First-principles data

orthorhombic Cs2ZrAs2 [Ibam] was studied in r²SCAN+rVV10, where its c-axis hole effective mass equals 0.19 m0, its b-axis hole mass m_h,b equals 0.80 m0 and its hole eff. mass (a direction) equals 2.6 m0.
Cu7P12S9Cl7 [P63mc] was studied in r²SCAN, where its electron band mass equals 3.00 m0.
Within r²SCAN, hexagonal Ta4GeC2Sb [P-6m2] is found to have an ε_2^inter(3 eV) of 17 and an ε_2^inter(5 eV) of 12.
Within r²SCAN, monoclinic Li4PN3 [Cc] is found to have an electron density-of-states effective mass of 0.59 m0, an effective density of states in the conduction band at room temperature of 1.1e+19 cm⁻³, a gap to the next-higher conduction band of 1.25 eV, a hole effective mass m_h* of 3.8 m0, a density of states effective mass of holes of 10 m0 and a hole effective density of states (Nv) at room temperature of 8.2e+20 cm⁻³.
ScHf2Pd9 [P4/mmm] was studied in r²SCAN, where its mean Bader basin volume V_Bader of Sc equals 10.0 Å^3, its mean Bader basin volume V_Bader of Hf equals 12.4 Å^3 and its mean Bader basin volume V_Bader of Pd equals 17.1 Å^3.
Within r²SCAN, tetragonal LaRh4As3 [P4/mmm] is found to have an electron occupation of the 4s subshell per arsenic atom of 1.5, an occupied As 4s band centre relative to E_F of -12.35 eV, an electron occupation of the 4p subshell per arsenic atom of 3.4 and an occupied As 4p band centre relative to E_F of -4.83 eV.
hexagonal Cu6ZnGe [P-6m2] was studied in r²SCAN, where its R(450 nm) equals 60 %, its R(550 nm) equals 62 %, its R(633 nm) equals 77 % and its R(650 nm) equals 78 %.
Within r²SCAN+rVV10, cubic Ag3TaSe4 [P-43m] is found to have a heat of formation of -0.43 eV/atom.